DFT results

HSEsol predicts that the (110) face of Rh8Cu (#139) (film 11.3 angstroms in thickness) (remark: doubtful: it includes the strain energy of another functional's geometry) has a surface energy σ of 2.73 J/m². DFT-r2SCAN gives the (11-20) face of FrZnAs (#187) (film 4.2 angstroms in thickness) a surface energy σ of 0.27 J/m². r2SCAN+SOC gives the (100) face of ScPt2Si2 (#129) (film 11.6 angstroms in thickness) (remark: doubtful: it includes the strain energy of another functional's geometry) a surface energy σ of 1.61 J/m². DFT-HSE06 predicts that the (11-20) face of Sc4Zn3Al (#166) (film 7.0 angstroms in thickness) (remark: doubtful: it includes the strain energy of another functional's geometry) has a surface energy σ of 1.44 J/m². DFT-PBEsol predicts that the (10-10) face of TaMo7 (#166) (film 5.1 angstroms in thickness) has a surface energy σ of 3.29 J/m². DFT-r2SCAN gives the (11-20) surface of CsAcS2 (R3m) (6.6 Å film) a surface energy σ of 0.64 J/m². vdW-DF3-opt1 predicts that the (001) face of Ni4Cu4Zn (#139) (film 5.3 angstroms in thickness) (remark: doubtful: it includes the strain energy of another functional's geometry) has a surface energy σ of 2.23 J/m². DFT-PBEsol predicts that the (10-10) face of Ag2CrO2 (#164) (film 5.0 angstroms in thickness) has a surface energy σ of 1.13 J/m². rev-vdW-DF2 predicts that the (010) surface of MgOsO4 (Cmmm) (16.2 Å film) (remark: doubtful: it includes the strain energy of another functional's geometry) has a surface energy σ of 0.88 J/m². optPBE-vdW gives the (010) face of BaSr2RhO5 (#71) (film 8.9 angstroms in thickness) (remark: doubtful: it includes the strain energy of another functional's geometry) a surface energy σ of 1.61 J/m². DFT-r2SCAN gives the (100) face of B-type Lu2O3 (film 17.9 angstroms in thickness) a surface energy σ of 1.39 J/m². r2SCAN+SOC predicts that the (010) face of Ti4Mo (#11) (film 8.7 angstroms in thickness) (remark: doubtful: it includes the strain energy of another functional's geometry) has a surface energy σ of 2.04 J/m².